We ran r2SCAN on Pd<sub>2</sub>Pa<sub>3</sub>Si<sub>4</sub> (C2/m, #12) and found that its Pa 6d partial density of states at the Fermi level per eV per Pa atom is 0.46, its Pa 5f partial density of states at the Fermi level per eV per Pa atom is 1.79, its Pd 4d partial density of states at the Fermi level per eV per Pd atom is 0.10 and its Si 3p partial density of states at the Fermi level per eV per Si atom is 0.097.
We ran r2SCAN on La5AuGe3 (P-62m) and found that its La 5d partial density of states at the Fermi level per eV per La atom is 0.65, its La 4f partial density of states at the Fermi level per eV per La atom is 0.058, its Au 5d partial density of states at the Fermi level per eV per Au atom is 0.031, its Ge 4s partial density of states at the Fermi level per eV per Ge atom is 0.011 and its Ge 4p partial density of states at the Fermi level per eV per Ge atom is 0.15.
We ran r2SCAN on CuFe<sub>4</sub>Zr<sub>5</sub> (P4/mmm, #123) and found that its Zr 4d partial density of states at the Fermi level per eV per Zr atom is 0.53, its Fe 3d partial density of states at the Fermi level per eV per Fe atom is 0.88 and its Cu 3d partial density of states at the Fermi level per eV per Cu atom is 0.14.
We ran r²SCAN+rVV10 on Bi<sub>2</sub>Mg<sub>2</sub>La (Cmcm, #63) and found that its La 5d partial density of states at the Fermi level per eV per La atom is 0.41, its La 4f partial density of states at the Fermi level per eV per La atom is 0.077, its Bi 6s partial density of states at the Fermi level per eV per Bi atom is 0.020 and its Bi 6p partial density of states at the Fermi level per eV per Bi atom is 0.20.
When In<sub>2</sub>PtZr<sub>6</sub> (P-62m, #189) is calculated with r2SCAN, the Zr 4d partial density of states at the Fermi level per eV per Zr atom is 0.99, the Pt 5d partial density of states at the Fermi level per eV per Pt atom is 0.16, the In 5s partial density of states at the Fermi level per eV per In atom is 0.019 and the In 5p partial density of states at the Fermi level per eV per In atom is 0.28.
When La4Ir2Pd (C2/m) is calculated with r2SCAN, the La 5d partial density of states at the Fermi level per eV per La atom is 0.87, the La 4f partial density of states at the Fermi level per eV per La atom is 0.082, the Ir 5d partial density of states at the Fermi level per eV per Ir atom is 0.17 and the Pd 4d partial density of states at the Fermi level per eV per Pd atom is 0.12.
We ran r2SCAN on GaInSr<sub>3</sub>Si<sub>2</sub> (Imm2, #44) and found that its Sr 4d partial density of states at the Fermi level per eV per Sr atom is 0.33, its In 5s partial density of states at the Fermi level per eV per In atom is 0.035, its In 5p partial density of states at the Fermi level per eV per In atom is 0.20, its Ga 4s partial density of states at the Fermi level per eV per Ga atom is 0.036, its Ga 4p partial density of states at the Fermi level per eV per Ga atom is 0.21 and its Si 3p partial density of states at the Fermi level per eV per Si atom is 0.15.
When Cu<sub>2</sub>Pt<sub>8</sub>Ni (C2/m, #12) is calculated with r2SCAN, the Ni 3d partial density of states at the Fermi level per eV per Ni atom is 1.07, the Pt 5d partial density of states at the Fermi level per eV per Pt atom is 1.02 and the Cu 3d partial density of states at the Fermi level per eV per Cu atom is 0.36.
When InAgRhY (F-43m, #216) is calculated with r2SCAN, the Y 4d partial density of states at the Fermi level per eV per Y atom is 0.63, the Rh 4d partial density of states at the Fermi level per eV per Rh atom is 0.68, the Ag 4d partial density of states at the Fermi level per eV per Ag atom is 0.074, the In 5s partial density of states at the Fermi level per eV per In atom is 0.051 and the In 5p partial density of states at the Fermi level per eV per In atom is 0.58.
When Y6Sb2Te3Se (C2/m) is calculated with r²SCAN+rVV10, the Y 4d partial density of states at the Fermi level per eV per Y atom is 0.63, the Sb 5s partial density of states at the Fermi level per eV per Sb atom is 0.005, the Sb 5p partial density of states at the Fermi level per eV per Sb atom is 0.063, the Te 5s partial density of states at the Fermi level per eV per Te atom is 0.004, the Te 5p partial density of states at the Fermi level per eV per Te atom is 0.069 and the Se 4p partial density of states at the Fermi level per eV per Se atom is 0.039.
When Ba2CuAg3Sb4 (P-4m2) is calculated with r²SCAN+rVV10, the Ba 5d partial density of states at the Fermi level per eV per Ba atom is 0.23, the Cu 3d partial density of states at the Fermi level per eV per Cu atom is 0.17, the Ag 4d partial density of states at the Fermi level per eV per Ag atom is 0.089, the Sb 5s partial density of states at the Fermi level per eV per Sb atom is 0.031 and the Sb 5p partial density of states at the Fermi level per eV per Sb atom is 0.51.
We ran r2SCAN on InPt<sub>4</sub>Nd (F-43m, #216) and found that its Nd 5d partial density of states at the Fermi level per eV per Nd atom is 0.34, its Pt 5d partial density of states at the Fermi level per eV per Pt atom is 0.43, its In 5s partial density of states at the Fermi level per eV per In atom is 0.045 and its In 5p partial density of states at the Fermi level per eV per In atom is 0.60.
We ran r2SCAN on Pd<sub>3</sub>CaGe<sub>2</sub> (C2/m, #12) and found that its Ca 3d partial density of states at the Fermi level per eV per Ca atom is 0.30, its Pd 4d partial density of states at the Fermi level per eV per Pd atom is 0.28, its Ge 4s partial density of states at the Fermi level per eV per Ge atom is 0.046 and its Ge 4p partial density of states at the Fermi level per eV per Ge atom is 0.53.
When Au<sub>6</sub>BaGe<sub>2</sub> (P4/mmm, #123) is calculated with r2SCAN, the Ba 5d partial density of states at the Fermi level per eV per Ba atom is 0.31, the Au 5d partial density of states at the Fermi level per eV per Au atom is 0.088, the Ge 4s partial density of states at the Fermi level per eV per Ge atom is 0.092 and the Ge 4p partial density of states at the Fermi level per eV per Ge atom is 0.34.
We ran r2SCAN on SnZnCo<sub>2</sub> (Fm-3m, #225) and found that its Co 3d partial density of states at the Fermi level per eV per Co atom is 0.60, its Zn 3d partial density of states at the Fermi level per eV per Zn atom is 0.015, its Sn 5s partial density of states at the Fermi level per eV per Sn atom is 0.018 and its Sn 5p partial density of states at the Fermi level per eV per Sn atom is 0.19.
When Ag<sub>2</sub>CuPd<sub>8</sub> (C2/m, #12) is calculated with r2SCAN, the Pd 4d partial density of states at the Fermi level per eV per Pd atom is 1.13, the Cu 3d partial density of states at the Fermi level per eV per Cu atom is 0.31 and the Ag 4d partial density of states at the Fermi level per eV per Ag atom is 0.11.
We ran r2SCAN on Sn<sub>3</sub>PdRh<sub>4</sub>Sr<sub>2</sub> (P-4m2, #115) and found that its Sr 4d partial density of states at the Fermi level per eV per Sr atom is 0.26, its Rh 4d partial density of states at the Fermi level per eV per Rh atom is 0.41, its Pd 4d partial density of states at the Fermi level per eV per Pd atom is 0.47, its Sn 5s partial density of states at the Fermi level per eV per Sn atom is 0.041 and its Sn 5p partial density of states at the Fermi level per eV per Sn atom is 0.30.
When Na2Pa2ZrSe6 (C2/m) is calculated with r²SCAN+rVV10, the Pa 6d partial density of states at the Fermi level per eV per Pa atom is 0.36, the Pa 5f partial density of states at the Fermi level per eV per Pa atom is 1.95, the Zr 4d partial density of states at the Fermi level per eV per Zr atom is 0.88 and the Se 4p partial density of states at the Fermi level per eV per Se atom is 0.044.
When AgPd<sub>2</sub>Mg<sub>2</sub>Sc<sub>5</sub> (P4/mbm, #127) is calculated with r2SCAN, the Sc 3d partial density of states at the Fermi level per eV per Sc atom is 0.84, the Pd 4d partial density of states at the Fermi level per eV per Pd atom is 0.052 and the Ag 4d partial density of states at the Fermi level per eV per Ag atom is 0.046.
We ran r2SCAN on Al<sub>5</sub>La<sub>4</sub>Br<sub>2</sub> (Cmmm, #65) and found that its La 5d partial density of states at the Fermi level per eV per La atom is 0.76, its La 4f partial density of states at the Fermi level per eV per La atom is 0.058, its Al 3p partial density of states at the Fermi level per eV per Al atom is 0.20 and its Br 4p partial density of states at the Fermi level per eV per Br atom is 0.035.
When Ni3Sn-type Pt<sub>3</sub>U is calculated with r2SCAN, the U 6d partial density of states at the Fermi level per eV per U atom is 0.21, the U 5f partial density of states at the Fermi level per eV per U atom is 2.78 and the Pt 5d partial density of states at the Fermi level per eV per Pt atom is 0.38.
We ran r²SCAN+rVV10 on IrSr<sub>2</sub>P (P2<sub>1</sub>/m, #11) and found that its Sr 4d partial density of states at the Fermi level per eV per Sr atom is 0.19, its Ir 5d partial density of states at the Fermi level per eV per Ir atom is 0.36 and its P 3p partial density of states at the Fermi level per eV per P atom is 0.22.
We ran r2SCAN on Sn<sub>3</sub>Ru<sub>4</sub>Ti (I4/mmm, #139) and found that its Ti 3d partial density of states at the Fermi level per eV per Ti atom is 0.18, its Ru 4d partial density of states at the Fermi level per eV per Ru atom is 0.13, its Sn 5s partial density of states at the Fermi level per eV per Sn atom is 0.039 and its Sn 5p partial density of states at the Fermi level per eV per Sn atom is 0.038.
We ran r2SCAN on CoScGe<sub>3</sub> (Cmmm, #65) and found that its Sc 3d partial density of states at the Fermi level per eV per Sc atom is 0.74, its Co 3d partial density of states at the Fermi level per eV per Co atom is 0.91, its Ge 4s partial density of states at the Fermi level per eV per Ge atom is 0.027 and its Ge 4p partial density of states at the Fermi level per eV per Ge atom is 0.23.
When RhTa<sub>8</sub> (I4/mmm, #139) is calculated with r2SCAN, the Ta 5d partial density of states at the Fermi level per eV per Ta atom is 0.71 and the Rh 4d partial density of states at the Fermi level per eV per Rh atom is 0.36.
We ran r2SCAN on Ru<sub>2</sub>HfY (P4/mmm, #123) and found that its Y 4d partial density of states at the Fermi level per eV per Y atom is 0.28, its Hf 5d partial density of states at the Fermi level per eV per Hf atom is 0.27 and its Ru 4d partial density of states at the Fermi level per eV per Ru atom is 0.30.
We ran r2SCAN on AuAgTiZr (P4mm, #99) and found that its Zr 4d partial density of states at the Fermi level per eV per Zr atom is 0.62, its Ti 3d partial density of states at the Fermi level per eV per Ti atom is 0.92, its Ag 4d partial density of states at the Fermi level per eV per Ag atom is 0.038 and its Au 5d partial density of states at the Fermi level per eV per Au atom is 0.048.
We ran r2SCAN on Nb<sub>2</sub>LaGe<sub>2</sub> (I4/mmm, #139) and found that its La 5d partial density of states at the Fermi level per eV per La atom is 0.50, its La 4f partial density of states at the Fermi level per eV per La atom is 0.031, its Nb 4d partial density of states at the Fermi level per eV per Nb atom is 0.45, its Ge 4s partial density of states at the Fermi level per eV per Ge atom is 0.003 and its Ge 4p partial density of states at the Fermi level per eV per Ge atom is 0.056.
We ran r2SCAN on Cd<sub>2</sub>NaK<sub>3</sub>F<sub>9</sub> (P-3m1, #164) and found that its Cd 4d partial density of states at the Fermi level per eV per Cd atom is 0.33 and its F 2p partial density of states at the Fermi level per eV per F atom is 0.25.
We ran r2SCAN on Cu<sub>2</sub>Sc<sub>5</sub>Te (I4/mcm, #140) and found that its Sc 3d partial density of states at the Fermi level per eV per Sc atom is 0.50, its Cu 3d partial density of states at the Fermi level per eV per Cu atom is 0.051, its Te 5s partial density of states at the Fermi level per eV per Te atom is 0.002 and its Te 5p partial density of states at the Fermi level per eV per Te atom is 0.028.
We ran r2SCAN on Sr2In3Sn (Cm) and found that its Sr 4d partial density of states at the Fermi level per eV per Sr atom is 0.39, its In 5s partial density of states at the Fermi level per eV per In atom is 0.070, its In 5p partial density of states at the Fermi level per eV per In atom is 0.26, its Sn 5s partial density of states at the Fermi level per eV per Sn atom is 0.066 and its Sn 5p partial density of states at the Fermi level per eV per Sn atom is 0.28.
When In<sub>4</sub>Mg<sub>7</sub>La<sub>3</sub> (C2/m, #12) is calculated with r2SCAN, the La 5d partial density of states at the Fermi level per eV per La atom is 0.75, the La 4f partial density of states at the Fermi level per eV per La atom is 0.066, the In 5s partial density of states at the Fermi level per eV per In atom is 0.020 and the In 5p partial density of states at the Fermi level per eV per In atom is 0.36.